Crystal, Space group, System, Functional, Remark, Result
amorphous InGaZnO_x (In/Ga/Zn molar ratio 3/2/1), -, "O atom (bonded to 2 In and 2 Ga; 2.88 Å from the defect) at an O vacancy with one H 2.9 Å away (charge -1; as H on metal; the missing O was bonded to 1 In, 1 Ga and 2 Zn; the metals nearest to the vacant site are Ga at 1.7 Å, In at 1.9 Å, Zn at 2.2 Å, Zn at 2.3 Å and In at 3.6 Å)", HSE06 on r²SCAN geometries, "such values missed their lab check; a learned potential made the glass; it may ionize in a larger cell; metals trap two of the electrons, and in HSE06 such forms are almost never as stable as charge +1", electric quadrupole coupling constant C_Q of the O-17 nucleus -3.44 MHz
A-lanthanum oxide, -, "(F_O + Y_La) complex, charge +1, on the O site with 6 La at 2.73 Å, atom: F with 5 La at 2.76 to 2.85 Å, 1 Y at 2.86 Å and 6 O at 3.01 to 3.12 Å, part of the defect", DFT-r2SCAN, -, ground-state Bader charge of F -0.86 e
aluminum nitride, -, "(Zn_Al + Zn_Al) complex, charge +1, spin 3/2, about Cs symmetry, nucleus: N with 3 Al at 1.87 to 1.91 Å and 1 Zn at 1.98 Å, 3.26 Å from the atom with the most spin, mean of 2 alike", PBEsol on HSE06 geometries, -, ¹⁴N Fermi contact hyperfine constant 2.03 MHz; dipolar hyperfine coupling T of ¹⁴N (A∥ = A_iso + 2T) 2.96 MHz; C_Q(¹⁴N) 1.98 MHz; local spin population from Voronoi analysis 0.225 electrons
vanadium nitride, "P-6m2, hexagonal", "beryllium diffusion by exchange with a vacancy, on N's site, paired with a vacancy of N", PBEsol on r²SCAN geometries, the same calculation in r2SCAN missed its lab check; a structure wasn't relaxed in its final electronic state, activation energy of diffusion at a fixed vacancy concentration 2.01 eV
gaseous MoClBr4, -, name: tetrabromochloromolybdenum, G0W0@ωB97X-D3(BJ)//ωB97X-D3(BJ), not checked against measurements, "ionisation energy of occupied level 1, counted from the highest, degenerate levels grouped 9.2 eV; ionisation energy of occupied level 2, counted from the highest, degenerate levels grouped 9.4 eV; ionisation energy of occupied level 3, counted from the highest, degenerate levels grouped 9.6 eV; ionisation energy of occupied level 4, counted from the highest, degenerate levels grouped 10.3 eV; ionisation energy of occupied level 5, counted from the highest, degenerate levels grouped 10.5 eV; ionisation energy of occupied level 6, counted from the highest, degenerate levels grouped 11.0 eV"
amorphous In-Zn-O with In:Zn = 1:1, -, "Zn atom (bonded to 4 O; 3.47 Å from the defect) at an O vacancy with one H 4.2 Å away (charge +1; as H on metal; the missing O was bonded to 3 In and 1 Zn; the metals nearest to the vacant site are In at 2.0 Å, In at 2.3 Å, In at 2.5 Å, Zn at 2.6 Å and Zn at 2.6 Å)", LAK on r²SCAN geometries, such values missed their lab check; a learned potential made the glass, ⁶⁷Zn quadrupolar coupling constant C_Q 22.5 MHz
the first transition state in the aqueous cleavage of the Si-O bond of Si(OH)2F-OSiH3 (a cluster model of SiO2) by F⁻, -, "no further explicit waters, etchant at 1 mol/L, associative path; at this point: Si-F forms", B3LYP-D4/C-PCM, -, "Si–O distance to the leaving group 1.623 Å; abs(ν_imag) 78 cm^-1; r(Si–F, forming) 2.607 Å; bond angle between the attacking and departing groups 86 deg"
"F adsorbed on clean Ag(100), coverage 24.1 nm⁻²", -, 1.33 nm² cell, rev-vdW-DF2//r²SCAN+rVV10, "a rebuilt layer, which a real surface needn't reach; r2SCAN+rVV10 missed its lab check on level shifts", "E_vac − E_F 5.56 eV; work-function difference, modified minus unmodified surface 1.03 eV"
CH3CH2OH(ads) → CH2CH2OH(ads) + H(ads) on Mo(110) at a C6H6 precoverage of 1.7 nm⁻², -, 1.75 nm² cell, harmonic transition-state theory on optB88-vdW//rev-vdW-DF2, the same calculation in rev-vdW-DF2 missed its lab check on clean surfaces' barriers, "200 °C forward rate constant, log10(k/s⁻¹) 5.6; 300 °C forward rate constant, log10(k/s⁻¹) 6.8; 400 °C forward rate constant, log10(k/s⁻¹) 7.6; common logarithm of the rate constant of the back reaction in s⁻¹ per site, at 300 °C and unit coverages 2.4"
NbAl3, I4/mmm, "D022 structure, in biaxial tension in (110), equal strains in the plane, free along its normal", DFT-r2SCAN, -, out-of-plane strain at 12% biaxial strain -2.2 %
pristine TiN (100) facet, -, "intact adsorbed COS, coverage 0.86 per nm²", r²SCAN on r²SCAN+rVV10 geometries, -, Φ_(surface+adsorbate) 3.66 eV
Ta substituting for Ru at the Σ3 (111)[1-10] symmetric tilt grain boundary in CsCl-type RuAl, -, 3.24 solute atoms per nm², PBEsol + Landauer transport, the same calculation in r2SCAN missed its lab check on pure metals' clean boundaries; may not be converged, "segregation-induced change in GB specific resistance 0.52 fΩ m²; area-normalized resistance 2.02 fΩ m²; electron reflection coefficient R (mean) 73.7 %; area-normalised Landauer conductance, G/A 0.3652 ×10¹⁵ S/m²"
CH3OH* → CH3O* + H* on Si/Ti-terminated Ti5Si3(0001), -, -, r²SCAN+rVV10//rev-vdW-DF2, "the same calculation in rev-vdW-DF2 missed its lab check; run without spin, with rev-vdW-DF2's change with spin added; the program warned about an electronic state; the saddle is mainly another motion than the bond's breaking", activation energy (E_a) relative to the adsorbed reactant state 0.20 eV; E_TS relative to the gas-phase reactant -0.99 eV
Lu2Au2In, P4/mbm, "(001) top surface, current along [100], single crystal with fully diffuse surfaces", RPBE + a Boltzmann size-effect model, not checked against measurements; its bulk resistivity comes from a calculation that missed its lab check; the phonons aren't converged; the lattice has imaginary phonons at 295 K in one or more functionals, "film resistivity ρ at t = 5 nm, T = 295 K 69.1 uOhm cm; film resistivity ρ at t = 10 nm, T = 295 K 62.1 uOhm cm; film resistivity ρ at t = 20 nm, T = 295 K 58.5 uOhm cm"
"Si_2Ge≡Ge• dangling bond with added Cl, near the SiO2/relaxed Si0.25Ge0.75(001) interface", -, 0.9 Å into the Si0.25Ge0.75 from interface 1, DFT-HSE06, one site in one model, "total spin magnetization in charge state 0 0.00 Bohr magnetons; shortest interatomic distance from the Cl atom to a bonded neighbour, Ge, charge state 0 2.180 Å; IAO atomic charge of Cl for the defect in charge state 0 -0.28 e"
rutile SnO2, P42/mnm, "Al on Sn's site next to F on O's site, charge +1, spin 1/2, about Cs symmetry, nucleus: Sn with 6 O at 2.05 to 2.11 Å, 4.62 Å from the atom with the most spin, mean of 2 alike", DD-PBE0 on HSE06 geometries, the isotropic part lacks core polarization, ¹¹⁹Sn isotropic hyperfine parameter 28.7 MHz; axial component b of the tin-119 hyperfine tensor (A∥ = A_iso + 2b) -1.82 MHz
magnesium oxide, -, "(N_O + Va_Mg) complex, charge -1, spin 1, about C2v symmetry, nucleus: O with 5 Mg at 1.99 to 2.06 Å, 3.05 Å from the atom with the most spin, mean of 4 alike", r²SCAN on HSE06 geometries, -, eQV_zz/h at the ¹⁷O nucleus 1.07 MHz; local spin population from Voronoi analysis 0.033 electrons
GaN (space group P63mc) doped with 1.2×10²¹ cm⁻³ Sb (2.78% of the N sublattice), -, "periodic array of neutral dopants, at the undoped r2SCAN lattice, no spin-orbit coupling", DFT-r2SCAN, not checked against measurements, calculated average energy of the Sb p in-gap band measured from the valence-band maximum 0.82 eV; calculated Sb-p impurity band bottom relative to E_V 0.37 eV; calculated antimony p gap-level top above the VBM 1.29 eV; occupancy of the Sb p level in the band gap 100 %; projected weight on Sb of the Sb p-orbital gap state 37 %
CH3CH2OH adsorbed on Rh(111) precovered with 1.3 hfac per nm², -, "1.57 nm² cell, hfac: hexafluoroacetylacetonate", rev-vdW-DF2, -, Bader charge on the adsorbate (net) 0.13 e; adsorption-induced work function shift Δφ -0.44 eV; top harmonic vibrational frequency of the adsorbed species 3200 cm^-1
wurtzite ZnO, P63mc, "Au on Zn's site, in its lowest form at each charge", DD-r²SCAN, not checked against measurements, "lowest principal value of the defect elastic dipole, q = -1, Fermi energy at the valence-band maximum (expansion positive) 7.5 eV; median eigenvalue of P_ij for q = -1 and E_F = E_v (positive = lattice expansion) 8.3 eV; largest eigenvalue of the defect force-dipole tensor at charge -1, with the Fermi level at the valence band edge (positive when the defect expands the lattice) 9.6 eV"
clean Cu(111), -, "C atom (bonded to 3 H and C; one of 2 alike) of intact adsorbed ZnEt2, coverage 0.67 per nm²", r²SCAN ΔSCF on r²SCAN+rVV10 geometries, "its lab check passed, but had no case like this; at best metastable, as a reacted form is lower", "binding energy of the C 1s photoemission line (zero at the Fermi level, calibrated using one measured line) 284.08 eV"
low quartz (silica), -, "(Al_Si + Zr_Si) complex, net spin 2 μB at charge +1 and 1 μB at charge 0, in a metastable form at charge 0", HISS, it has rearranged away from the named sites; the same atoms are lower as another defect; from an extrapolated curve; such values missed their lab check, Franck–Condon relaxation energy in charge state +1 after a vertical transition from charge state 0 2.86 eV
La-substituted m-phase ZrO2 (P21/c) with a La cation fraction of 6.25% and a compensating O-vacancy fraction of 1.56%, -, "clamped to the polar phase's (001) plane at -3% biaxial strain, in its own lowest orientation, one quasi-random Zr30La2O63 cell", DFT-PBEsol, not checked against measurements, energy above the polar Pca2_1 film -13.1 meV per formula unit
gaseous NbO(OH)2, -, name: dihydroxooxoniobium, G0W0@ωB97X-D3(BJ)//ωB97X-D3(BJ), not checked against measurements, "ionisation energy of occupied level 1, counted from the highest, degenerate levels grouped 7.9 eV; ionisation energy of occupied level 2, counted from the highest, degenerate levels grouped 11.9 eV; ionisation energy of occupied level 3, counted from the highest, degenerate levels grouped 11.9 eV; ionisation energy of occupied level 4, counted from the highest, degenerate levels grouped 12.2 eV; ionisation energy of occupied level 5, counted from the highest, degenerate levels grouped 12.8 eV; ionisation energy of occupied level 6, counted from the highest, degenerate levels grouped 13.7 eV"
Si(110) covered with hydrogen except at the reacting site, -, "band of the rock of GeH3 bonded to Si (mixed with the motion of the slab's own bonds; 4 modes per cell) at the reacting site after the step Ge2H6(g) → GeH3* + GeH3* (at two top atoms that face each other across a trough (bare Si and bare Si)), 1.3 nm² cell", DFT-PBEsol, "not checked against measurements; the product may have lower forms; less sure, as it couples to atoms that were held; rough, from few k-points", "infrared intensity per cell, sum of the two in-plane polarizations 17 km/mol"
an N dangling bond (backed by two Si and one Ga) near the interface of Si3N4 on the polar faces of Al0.25Ga0.75N, -, "1.5 Å into the amorphous Si3N4 from interface 1, the metal face, (0001), of Al0.25Ga0.75N against Si3N4, total charge 0, reaction: N-H + H′2 → N-H′ + HH′", DFT-r2SCAN, one path at one site in one model; not checked against measurements, "reactant-state energy measured from the neutral passivated site and a gas-phase H2 molecule at infinite separation 0.79 eV; ΔE_TS relative to a lone neutral passivated DB and H2 gas 2.26 eV; energy of the reaction end point, taking the isolated charge-neutral passivated site plus H2(g) as zero 0.79 eV"
"substitutional hydrogen on an oxygen site, H_O, in amorphous indium gallium tin oxide (In:Ga:Sn = 1:1:1)", -, "charge -1, with H bonded to Sn at 1.71 Å, In at 2.40 Å, and 2.30 Å from the nearest O", DFT-r2SCAN, a learned potential made the glass; this method's wavenumbers just missed their lab check, frequency of the highest harmonic H mode 1891 cm^-1; Bader net charge on hydrogen -0.37 e
O_i near the o-Hf0.5Zr0.5O2(100)/a-Al2O3 interface, -, "4.4 Å into the amorphous Al2O3 from interface 1, bonded to 3 Al at charge 0, bonded to 3 Al at charge -2", DFT-r2SCAN, one site in one model; a metastable level in HSE06; the defect moves or rebonds away from this site; a charge may be bound only by the small cell; its depth differs with its charge; the same calculation in HSE06 missed its lab check, defect charge transition energy (0/-1) above the valence band edge of orthorhombic Hf0.5Zr0.5O2 1.98 eV
cubic boron nitride, -, "(H_i + H_i) complex, charge +1, spin 1/2, about C3v symmetry, nucleus: B with 2 H at 1.31 to 1.42 Å and 3 N at 1.50 to 1.51 Å, 1.31 Å from the atom with the most spin", DD-PBE0 on HSE06 geometries, this charge is never the stable one, a_iso(¹¹B) 39.8 MHz; ¹¹B anisotropic hyperfine constant b (A∥ = a + 2b) 26.1 MHz; nuclear quadrupole coupling constant of ¹¹B 1.86 MHz; local spin population from Voronoi analysis 0.142 electrons
the reactant complex of the gas-phase protolysis RhCl3 + HN(CH3)2 → Rh(N(CH3)2)Cl2 + HCl, -, singlet, ωB97X-D3(BJ), -, Hirshfeld partial charge summed over the first reactant's atoms -0.39 e
the reaction CH3CH2I* → CH2CH2I* + H* on Ru(0001) precovered with 2.9 PF3 per nm², -, 1.02 nm² cell, harmonic transition-state theory on RPBE//rev-vdW-DF2, an adsorbed state may be short-lived, "common logarithm of the rate constant of the back reaction in s⁻¹ per site, at 300 °C and unit coverages 6.7"
amorphous Ga-Zn-O with Ga:Zn = 2:1, -, "Ga atom (with a share of the trapped electrons; neighbours O at 1.86, 1.94 and 1.95 Å; nearest metal Ga at 2.53 Å; 1.42 Å from the defect) at an O vacancy with one H 2.6 Å away (charge -1; as H on metal; the missing O was bonded to 3 Ga; the metals nearest to the vacant site are Ga at 1.4 Å, Ga at 1.6 Å, Ga at 2.2 Å, Ga at 3.4 Å and Zn at 3.4 Å)", LAK on r²SCAN geometries, such values missed their lab check; a learned potential made the glass; metals trap two of the electrons, C_Q (e²qQ/h) of ⁷¹Ga -25.3 MHz; η (EFG) 0.58